First-principles data

Calculations on Fe6Ga2C (P4/mmm) with HSE12s yield a computed band-gap energy of 0.00 eV.